First-principles data

| Compound | Symmetry | Method | Mean atoms-in-molecules (AIM) charge on Cs [e] | Mean atoms-in-molecules (AIM) charge on Mo [e] | Mean atoms-in-molecules (AIM) charge on O [e] | Mean atoms-in-molecules (AIM) charge on Br [e] |
|---|---|---|---|---|---|---|
| Cs3Mo2O7Br | P63/mmc | DFT (r2SCAN) | 0.89 | 2.68 | -1.03 | -0.81 |